Simulation summary

VWN2(100) surface (Imm2), 4.2 Å thick by DFT-PBE -> density of electronic states g(E) within roughly 0.2 eV on either side of the Fermi level 0.921 states/eV per atom
Fe2C (Pnnm), (001) surface, 5.6 Å film by DFT-PBEsol -> density of electronic states g(E) within roughly 0.2 eV on either side of the Fermi level 0.887 states/eV per atom, spin polarization near EF -56.82 %, largest on-site spin moment 2.111 Bohr magnetons
Li2Si (R-3m), (11-20) surface, 8.6 Å film by DFT (LDA) -> density of electronic states g(E) within roughly 0.2 eV on either side of the Fermi level 0.210 states/eV per atom
isoferroplatinum (Pt3Fe) by DFT (r2SCAN) (remark: not the ground state) -> density of electronic states g(E) within roughly 0.2 eV on either side of the Fermi level 0.768 states/eV per atom, average Fermi velocity 4.073 10⁵ m/s, spin polarization near EF -21.79 %, largest on-site spin moment 3.489 Bohr magnetons [measured: ordered moment 3.3 μB (Cu3Au type, for Fe, 0 K, saturation moment)]
Ni3Fe(100) surface (Pmmn), 4.0 Å thick by DFT (r2SCAN) -> density of electronic states g(E) within roughly 0.2 eV on either side of the Fermi level 0.950 states/eV per atom, spin polarization near EF -71.22 %, largest on-site spin moment 3.159 Bohr magnetons
Mg10CdPb(10-10) surface (P-62m), 9.5 Å thick by DFT (LDA) (remark: doubtful) -> density of electronic states g(E) within roughly 0.2 eV on either side of the Fermi level 0.328 states/eV per atom
W3Mo2 (Fmmm) by vdW-DF2 -> density of electronic states g(E) within roughly 0.2 eV on either side of the Fermi level 0.554 states/eV per atom
YAgIn(110) surface (I4mm), 12.4 Å thick by DFT-PBE -> density of electronic states g(E) within roughly 0.2 eV on either side of the Fermi level 0.697 states/eV per atom
nickel monosilicide(010) surface (Pmmn), 13.1 Å thick by DFT-PBEsol -> density of electronic states g(E) within roughly 0.2 eV on either side of the Fermi level 0.320 states/eV per atom
CoFe(110) surface (Pm-3m), 11.9 Å thick by DFT (LDA) -> density of electronic states g(E) within roughly 0.2 eV on either side of the Fermi level 0.728 states/eV per atom, spin polarization near EF -54.24 %, largest on-site spin moment 2.817 Bohr magnetons
MnFeNi2(110) surface (P4mm), 3.5 Å thick by DFT-PBE -> density of electronic states g(E) within roughly 0.2 eV on either side of the Fermi level 1.220 states/eV per atom, spin polarization near EF -64.93 %
BaPb3(0001) surface (R-3m), 5.7 Å thick by DFT-PBEsol -> density of electronic states g(E) within roughly 0.2 eV on either side of the Fermi level 0.461 states/eV per atom